Simulation summary

PtCu2Al2 [P3m1], neutral Pt vacancy, 30-atom cell / r2SCAN-L / density of states within about 0.4 eV of the Fermi level: 0.363 states/eV per atom
Eu₂NiCuAl₄ [Pm, monoclinic] / r²SCAN / density of states within about 0.4 eV of the Fermi level: 1.753 states/eV per atom / spin polarisation near the Fermi level: 75.10 % / largest spin moment on one atom: 6.858 μB
Zr₅InPb₃ [P6₃/mcm, hexagonal], zinc atom occupying an indium lattice site (Zn_In), site fraction 1/4 / HSE / density of states within about 0.4 eV of the Fermi level: 0.523 states/eV per atom
Ca₃Pt₈In [Cm, monoclinic], scandium atom occupying a calcium lattice site (Sc_Ca) (next to 4 Ca and 12 Pt), site fraction 1/9 / GGA-PBEsol / density of states within about 0.4 eV of the Fermi level: 0.503 states/eV per atom
Ca₃Pd₉B₂Sn [P-3m1, trigonal] / LAK / density of states within about 0.4 eV of the Fermi level: 0.315 states/eV per atom
Hf2Ge [I4/mcm] / r²SCAN / density of states within about 0.4 eV of the Fermi level: 0.416 states/eV per atom
HfZrTiTe6 [P3m1] / r2SCAN+D3(BJ) / density of states within about 0.4 eV of the Fermi level: 0.335 states/eV per atom
Ag₃In [C2/m, monoclinic], germanium atom occupying an indium lattice site (Ge_In), site fraction 1/8 / LDA / density of states within about 0.4 eV of the Fermi level: 0.314 states/eV per atom
MgY₃Ag₄ [P4/mmm, tetragonal], neutral silver-site vacancy (V_Ag), supercell of 32 atoms / GGA-PBEsol / density of states within about 0.4 eV of the Fermi level: 0.776 states/eV per atom
TiCu₄ [I4/m, tetragonal] / HSE / density of states within about 0.4 eV of the Fermi level: 0.394 states/eV per atom
HfRh₆Si₄ [P-6m2, hexagonal] / optB86b-vdW / density of states within about 0.4 eV of the Fermi level: 0.411 states/eV per atom
Y₂Sn₃Sb [I4₁/amd, tetragonal] / vdW-DF3-opt1 / density of states within about 0.4 eV of the Fermi level: 0.381 states/eV per atom
HfTaNi₆ [P-6m2, hexagonal], neutral nickel-site vacancy (V_Ni) (site 1 of 2), supercell of 24 atoms / GGA-PBEsol / density of states within about 0.4 eV of the Fermi level: 0.473 states/eV per atom
ordered In₀.₂₅Ga₀.₂₅Al₀.₅Sb [P-42m, tetragonal], germanium atom occupying an indium lattice site (Ge_In), site fraction 1/6 / HSE / density of states within about 0.4 eV of the Fermi level: 0.365 states/eV per atom
fcc iridium [Fm-3m, cubic], substitutional germanium impurity (Ge_Ir), site fraction 1/27 / HSE / density of states within about 0.4 eV of the Fermi level: 0.671 states/eV per atom
TiTaWRu [P4mm] / r2SCAN+SOC / density of states within about 0.4 eV of the Fermi level: 0.542 states/eV per atom
Ba₃Pt₄Sn₄ [I-42m, tetragonal], strontium atom occupying a barium lattice site (Sr_Ba), site fraction 1/9 / HSE / density of states within about 0.4 eV of the Fermi level: 0.526 states/eV per atom
ε-elemental iron, substitutional iridium impurity (Ir_Fe), site fraction 1/36 / GGA-PBEsol (remark: doubtful) / density of states within about 0.4 eV of the Fermi level: 1.228 states/eV per atom / spin polarisation near the Fermi level: 0.36 % / largest spin moment on one atom: 0.847 μB
Au₂Cu₃InSn₆ [R-3, rhombohedral], neutral copper-site vacancy (V_Cu) (next to 1 Au, 1 In and 6 Sn), supercell of 24 atoms / optPBE-vdW / density of states within about 0.4 eV of the Fermi level: 0.404 states/eV per atom
Zr5FeSb3 [P63/mcm], Co substituting for Fe, 1 in 4 / r²SCAN / density of states within about 0.4 eV of the Fermi level: 0.604 states/eV per atom / spin polarisation near the Fermi level: 2.54 % / largest spin moment on one atom: 2.423 μB
PdCuIn₄ [P4/mmm, tetragonal] / HSE (remark: doubtful) / density of states within about 0.4 eV of the Fermi level: 0.314 states/eV per atom / shear modulus (Hill average): 32.68 GPa / Young's modulus (Hill average): 85.12 GPa / Poisson's ratio (Hill average): 0.302 / longitudinal speed of sound in a polycrystal: 3.779 km/s / transverse speed of sound in a polycrystal: 2.011 km/s
Mn2FeCoN4 [I-4], Zn substituting for Mn (site 1 of 2), 1 in 8 / r²SCAN / density of states within about 0.4 eV of the Fermi level: 0.612 states/eV per atom
MgTiFe₄ [F-43m, cubic] / LDA (remark: doubtful) / density of states within about 0.4 eV of the Fermi level: 0.971 states/eV per atom / spin polarisation near the Fermi level: 0.19 % / largest spin moment on one atom: 1.580 μB
CsCl-type CoSi [Pm-3m], Nb substituting for Co, 25% Nb / r²SCAN / density of states within about 0.4 eV of the Fermi level: 0.416 states/eV per atom / spin polarisation near the Fermi level: -6.59 %
Mn₂FePdNi₈ [Amm2, orthorhombic], neutral interstitial hydrogen atom (Hᵢ), supercell of 24 atoms / LDA / density of states within about 0.4 eV of the Fermi level: 0.956 states/eV per atom / spin polarisation near the Fermi level: -6.98 % / net spin moment of the cell: 28.18 μB / largest spin moment on one atom: 3.347 μB
CaBi₂RuO₆ [R3, rhombohedral], neutral interstitial fluorine atom (Fᵢ), supercell of 30 atoms / GGA-PBEsol / density of states within about 0.4 eV of the Fermi level: 0.317 states/eV per atom / spin polarisation near the Fermi level: -56.73 % / net spin moment of the cell: 6.999 μB / largest spin moment on one atom: 1.345 μB
CV₂ [P-3m1, trigonal], selenium atom occupying a carbon lattice site (Se_C), site fraction 1/9 / GGA-PBEsol / density of states within about 0.4 eV of the Fermi level: 0.683 states/eV per atom
Hf₃Si₂ [P4/mbm, tetragonal], molybdenum atom occupying a silicon lattice site (Mo_Si), site fraction 1/12 / GGA-PBEsol / density of states within about 0.4 eV of the Fermi level: 0.670 states/eV per atom
NbRhAu [I4mm, tetragonal], neutral rhodium antisite on the gold site (Rh_Au), supercell of 27 atoms / r²SCAN / density of states within about 0.4 eV of the Fermi level: 0.545 states/eV per atom
Ta₂MnFe [P4/mmm, tetragonal], cobalt atom occupying a manganese lattice site (Co_Mn), site fraction 1/8 / GGA-PBEsol / density of states within about 0.4 eV of the Fermi level: 0.716 states/eV per atom / spin polarisation near the Fermi level: 37.71 % / net spin moment of the cell: 7.902 μB / largest spin moment on one atom: 1.238 μB
ScCo₄Al₈ [Immm, orthorhombic], cadmium atom occupying an aluminum lattice site (Cd_Al) (next to 5 Al, 4 Co and 1 Sc), site fraction 1/16 / r2SCAN+SOC / density of states within about 0.4 eV of the Fermi level: 0.659 states/eV per atom
cubic rhenium(VI) oxide [Pm-3m, cubic], sulfur atom occupying an oxygen lattice site (S_O), site fraction 1/24 / SOGGA / density of states within about 0.4 eV of the Fermi level: 0.264 states/eV per atom